Calculated properties

With DFT-PBEsol, we obtain for CuIn4AuSn4 (C2) (+1.5% biaxial strain in the (001) plane) (remark: doubtful) a strain-induced change in total energy of 2.767 meV atom⁻¹.
With DFT-PBEsol, we obtain for TaCo4Al (P-3m1, #164) (nonmagnetic calculation) an electronic DOS in a window of about ±0.4 eV centered on the Fermi energy of 1.276 states/eV per atom and an energy relative to the ferromagnetically initialized state of 11.93 meV per Co atom.
With PBE+D3(BJ), we obtain for hexagonal GaS (biaxially strained by +0.8% in the (0001) plane) a strain perpendicular to the (0001) plane of -0.482 %.
Calculations on NaTl-type LiGa with DFT-PBEsol (remark: without LO-TO splitting) yield a highest optical phonon frequency at Γ of 369 1/cm.
With PET-OMat-S (machine-learned potential), we obtain for LaCeH6 (R-3m, #166) (biaxially strained by -1.2% in the (11-20) plane) a mean atomic volume of 10.3 Å^3/atom.
With DFT-PBE, we obtain for Si6GeC5 (P31m, #157) ([11-20] axis strained uniaxially by +1.5%) a mean atomic volume of 12.1 Å^3/atom.
With DFT-PBEsol, we obtain for RuFe3Si4 (R3, #146) (biaxially strained by -0.5% in the (0001) plane) a strain perpendicular to the (0001) plane of 0.321 %.
Calculations on NiO2 (R-3m, #166) (biaxially strained by +2.4% in the (0001) plane) with DFT (LDA) (remark: doubtful) yield an electron effective mass of 1.03 mₑ.
Calculations on Bi3InSeTe5 (Cm, #8) with DFT-r2SCAN (remark: doubtful) yield a hole conductivity effective mass (directional harmonic mean) of 0.559 mₑ.
With DFT-PBEsol, we obtain for In2GaSb3 (Imm2, #44) a formation energy per atom of -0.08 eV per atom.
With vdW-DF2, we obtain for YCo2Si2 (I4/mmm, #139) an electronic DOS in a window of about ±0.2 eV centered on the Fermi energy of 0.548 states/eV per atom.
Calculations on YCoAgB2 (I-4m2) with PET-OMat-S (machine-learned potential) yield a bulk modulus B_0 of 151 GPa.
Calculations on HfGeO4 (I-4m2, #119) (in the unit cell of HfTiO4) with DFT-PBEsol yield an electron effective mass of 0.50 mₑ.
Calculations on Mg2Zn3O5 (Imm2, #44) (biaxially strained by +3.6% in the (010) plane) with rigid-ion Morse (force field) yield a mean atomic volume of 12.3 Å^3/atom.
With DFT-PBEsol, we obtain for Ni3Au3Sn2 (R-3m, #166) a mean atomic volume of 15.8 Å^3/atom.
With DFT-r2SCAN, we obtain for Ga2PAs (Pmn2_1, #31) (in the unit cell of In2PAs) a modulus of rigidity (Hill average) of 33.60 GPa, a modulus of elasticity (Hill average) of 61.03 GPa, a Poisson's ratio (Voigt–Reuss–Hill average) of -0.092, a polycrystalline longitudinal elastic wave velocity v_l of 4.059 km/s, a transverse wave speed c_T in a polycrystalline solid of 2.988 km/s and a Debye characteristic temperature from elastic data of 319.2 K.
With GLLB-SC, we obtain for GaAlN2 (P3m1, #156) (biaxially strained by +1.5% in the (0001) plane) a calculated smallest valence-to-conduction band gap at the same k-point of 4.268 eV.
With PET-OMat-S (machine-learned potential), we obtain for Ge2Si (P3m1, #156) a mean atomic volume of 22.6 Å^3/atom.
With DFT-PBEsol, we obtain for K5AgSe3 (P-62m, #189) (biaxially strained by -1.5% in the (0001) plane) (remark: doubtful) an average high-frequency dielectric constant of 4.343 and a directionally averaged long-wavelength refractive index of 2.084.
With DFT-PBEsol, we obtain for Ca2HfSnO6 (P4/mmm, #123) an electron effective mass of 0.32 mₑ.
Calculations on Ba2AlTaO6 (Fm-3m) with WC (remark: doubtful: it includes the strain energy of another functional's geometry) yield a formation energy per atom of -3.09 eV per atom.
Calculations on NaNi2 (Fd-3m, #227) with DFT-r2SCAN (remark: doubtful) yield a total magnetic moment per atom of 0.42 μB/atom.
With HSE06@PBE, we obtain for SnSi5Ge6 (C2, #5) a calculated bandgap energy of 1.01 eV.
Calculations on MgF2 (Pa-3, #205) with DFT-r2SCAN yield a calculated bandgap energy of 7.97 eV. Measurements on MgF2 (P42/mnm) find a band gap of 12.0 eV.